Calculated properties

[r²SCAN] orthorhombic Sn2Y3Ge2 (Cmcm): calculated energy gap = 0.0 eV
[rVV10] orthorhombic SnO (Pca21), Cu_{Sn}, 1 out of 16: net magnetic moment of the simulation cell (spin only) = 0.926 Bohr magnetons, largest single-site spin moment (m_max) = 0.444 Bohr magnetons
[HSEsol+SOC] D022 Al3Ta, Ag_{Ta}, 1 out of 9: DOS within ~0.4 eV of EF = 0.162 states/eV per atom
[PBEsol] monoclinic HfY2O5 (C2/c), Nb_{Hf}, 1 out of 4: substitutional energy = 3.2 eV